1. monoclinic SrTiGeO5 (space group #14), +2.4% (001) biaxial strain: MACE-MPA-0+D3(BJ) (machine-learned potential) energy relative to the unstrained cell 9.630 meV/atom, mean in-plane stress, positive in tension 4.770 GPa
2. orthorhombic TiTaMo2 (space group #44), (100) biaxial strain, ε∥ = +3%, ε⊥ = 0: SevenNet-0 (machine-learned potential) energy relative to the unstrained cell 36.67 meV/atom, mean in-plane stress, positive in tension 11.11 GPa
3. monoclinic Sc3InAl2N6 (space group #8), -1.5% (001) biaxial strain: SevenNet-l3i5 (machine-learned potential) energy relative to the unstrained cell 6.582 meV/atom, mean in-plane stress, positive in tension -6.657 GPa
4. tetragonal HfO2 (space group #137), applied [001]–[100] shear of +3%: PET-OMat-S (machine-learned potential) energy relative to the unstrained cell 0.333 meV/atom, shear stress 0.305 GPa
5. Ba2HfZrO6 (space group Fm-3m), +0.5% biaxial strain in the (001) plane: PET-OMat-S (machine-learned potential) energy relative to the unstrained cell 0.772 meV/atom, mean in-plane stress, positive in tension 1.627 GPa
6. trigonal CuSbPCl (space group #156), (0001) biaxial strain, ε∥ = -2.25%, ε⊥ = 0: PBE+D3(BJ) energy relative to the unstrained cell 10.47 meV/atom
7. tetragonal GdRu4Ga8 (space group #139), (001) biaxial strain, ε∥ = +3%, ε⊥ = 0: PET-OMat-S (machine-learned potential) energy relative to the unstrained cell 24.41 meV/atom, mean in-plane stress, positive in tension 7.406 GPa
8. h-BN, applied [11-20]–[1-100] shear of +2.25%: rev-vdW-DF2 energy relative to the unstrained cell 4.822 meV/atom, shear stress 7.694 GPa
9. NbAs (space group I41md), +1.5% uniaxial strain along [100]: GGA-PBE energy relative to the unstrained cell 2.030 meV/atom, uniaxial stress, positive in tension 2.505 GPa
10. rutile (TiO2), uniaxially strained by -1% along [100]: GGA-PBE energy relative to the unstrained cell 0.478 meV/atom, uniaxial stress, positive in tension -1.387 GPa
11. W3Mo (space group P2/m), +1.5% uniaxial strain along [100]: LDA (remark: doubtful) energy relative to the unstrained cell 3.651 meV/atom
12. Y2GeO5 (space group C2/c), +0.8% biaxial strain in the (001) plane: GGA-PBE energy relative to the unstrained cell 1.019 meV/atom, mean in-plane stress, positive in tension 1.550 GPa
13. monoclinic ordered Hg0.25Zn0.75S0.75Te0.25 (space group #8), +1.5% [001] uniaxial strain, lateral dimensions fixed: HSE06+D3(BJ)-ATM (remark: doubtful: it includes the strain energy of another functional's geometry) energy relative to the unstrained cell 2.210 meV/atom
14. orthorhombic PtNiSi2 (space group #31), uniaxially strained by +1.5% along [010]: MACE-MPA-0 (machine-learned potential) energy relative to the unstrained cell 1.427 meV/atom, uniaxial stress, positive in tension 2.170 GPa
15. orthorhombic GaAlBP3 (space group #20), applied [010]–[001] shear of +1.5%: PET-OMat-S (machine-learned potential) energy relative to the unstrained cell 0.982 meV/atom, shear stress 1.198 GPa
16. trigonal ZrSe2 (space group #164), uniaxially strained by +2% along [1-100]: LDA energy relative to the unstrained cell 3.015 meV/atom, uniaxial stress, positive in tension 2.122 GPa
17. monoclinic LaCu2InO4 (space group #12), -2% (001) biaxial strain: SevenNet-0 (machine-learned potential) energy relative to the unstrained cell 5.150 meV/atom, mean in-plane stress, positive in tension -2.579 GPa
18. triclinic ordered Sn0.25Ge0.25Si0.5O2 (space group #1), +3% (001) biaxial strain: PET-OMat-S (machine-learned potential) energy relative to the unstrained cell 9.715 meV/atom, mean in-plane stress, positive in tension 3.110 GPa
19. Sr3Ca3Au2Hg2 (space group Amm2), +2% biaxial strain in the (001) plane, other dimensions held: GGA-PBEsol energy relative to the unstrained cell 5.839 meV/atom, mean in-plane stress, positive in tension 1.534 GPa
20. tetragonal Zr2CN (space group #123), applied [110]–[001] shear of +2.4%: CHGNet 0.3.0 (machine-learned potential) energy relative to the unstrained cell 1.483 meV/atom, shear stress 1.587 GPa
21. monoclinic Ti2PdNiSi4 (space group #6), applied [010]–[001] shear of +2.25%: PET-OMat-S (machine-learned potential) energy relative to the unstrained cell 2.454 meV/atom, shear stress 2.409 GPa
22. orthorhombic ordered Sc0.8Al0.2N (space group #71), (010) biaxial strain, ε∥ = +2.4%, ε⊥ = 0: PET-MAD-S 1.6 (machine-learned potential) energy relative to the unstrained cell 18.78 meV/atom, mean in-plane stress, positive in tension 10.85 GPa
23. orthorhombic Nb3MoO8 (space group #65), -3% (100) biaxial strain: SevenNet-0 (machine-learned potential) energy relative to the unstrained cell 32.24 meV/atom, mean in-plane stress, positive in tension -15.35 GPa
24. TaNbO5 (space group Pmc21), +3% biaxial strain in the (010) plane: SevenNet-0 (machine-learned potential) (remark: doubtful: it relaxed to a cell whose proportions differ from the given one's by over 8%) energy relative to the unstrained cell 5.036 meV/atom, mean in-plane stress, positive in tension 1.350 GPa